Compound & Symmetry & Case & Theory & Remark & Stable dopant charge state q (the only one) [e] \\
\hline
4H-silicon carbide & - & $\mathrm{Ge_{Si}}$, Wyckoff 2b site, 4-fold coordinated by C, mean neighbour distance 1.89 Å & HSE06 & - & 0.00 \\
rhombohedral BaTiO3 & R3m & Cl on O's site & r²SCAN with HSE06 band edges & a further charge may be stable; this method missed its lab check & 1 \\
2H-tungsten diselenide & - & $\mathrm{O_{i}}$ & HSE06 & a further charge may be stable; a lower state may be missing; this method missed its lab check & 0.00 \\
cubic diamond (carbon) & - & $\mathrm{O_{i}}$ & HSE06 & a further charge may be stable; a lower state may be missing; this method missed its lab check & 0.00 \\
GaAl7N8 & Cm & In on Ga's site, an ordered alloy & DD-RSH-CAM & - & 0.00 \\
zincblende gallium phosphide & - & $\mathrm{As_{P}}$ & DD-RSH-CAM & - & 0.00 \\
beta-molybdenum disilicide & - & $\mathrm{Ni_{i}}$ & r²SCAN with HSE06 band edges & a lower state may be missing; this method missed its lab check & 0.00 \\
ZB indium phosphide & - & $\mathrm{Sc_{In}}$ & HSE06 & - & 0.00 \\
zincblende indium arsenide & - & $\mathrm{O_{i}}$ & DD-RSH-CAM & a further charge may be stable; a lower state may be missing; this method missed its lab check & 0.00 \\
α-tin monoxide & P4/nmm & $\mathrm{Ba_{Sn}}$ & DD-RSH-CAM & this method missed its lab check & 0.00 \\
zircon (ZrSiO$_{4}$) & - & $\mathrm{Ge_{Si}}$ & r²SCAN with HSE06 band edges & a further charge may be stable & 0.00 \\
ordered Ga$_{0.25}$Al$_{0.75}$P & P$\bar{4}$3m & $\mathrm{Er_{Al}}$, ordered phase of the alloy & r²SCAN with HSE06 band edges & - & 0.00 \\
zincblende gallium arsenide & F$\bar{4}$3m & $\mathrm{Ar_{i}}$ & HSE06 & a lower state may be missing; this method missed its lab check & 0.00 \\
wurtzite indium nitride & - & $\mathrm{Ga_{In}}$ & r²SCAN with HSE06 band edges & this method missed its lab check & 0.00 \\
zincblende aluminum antimonide & - & $\mathrm{Ga_{Al}}$ & HSE06 & - & 0.00 \\
zincblende gallium antimonide & F$\bar{4}$3m & $\mathrm{In_{Ga}}$ & HSE06 & - & 0.00 \\